{"compound": "pyridine adsorbed on fluorinated monoclinic HfO2(-111), with 18.3 F per nm²", "system": "molecular adsorbate, areal density 0.76 nm⁻²", "method": "r2SCAN+rVV10", "remark": "the surface is metastable, as it has a lower form; a bond of the surface opens", "shortest N-Hf bond length between adsorbate and surface [angstrom]": 2.40, "largest change in carbon-nitrogen bond length on adsorption [angstrom]": 0.011}